HSE06 predicts that RuCu4Al3 (P3m1, #156) has a N(E) within ~0.2 eV of EF of 0.327 states/eV per atom.

r2SCAN+rVV10 predicts that Cd5S2Se2Te (R3m, #160) has a formation energy per atom of -0.7 eV per atom.